Computed values

Task: estimate the r2SCAN+U result for Ba2NiUO6 (Fm-3m) (remark: the magnetic order is undecided).
Answer: maximum local magnetic moment 1.69 μ_B, saturation magnetic polarisation Js 0.16 T and magnetic energy difference ΔE = E_other − EFM (lowest-energy other order) 0.0 meV per magnetic atom

Q: What does PBEsol give for Sr4Se3 (R-3m)?
A: The magnetic moment per atom is 0.0 Bohr magnetons per atom.

Task: estimate the r2SCAN, for the best-conducting or the mean polarisation result for Zr3S (Cmcm) (remark: above a zero of ε1 at 0.39 eV that is too damped to count).
Answer: energy ħω_pl of the lowest plasma resonance (highest-conductivity or mean polarisation) 7.77 eV

Q: What does r²SCAN give for Fe4Pt5 (I4/mmm)?
A: The average volume per atom is 14 Å³/atom.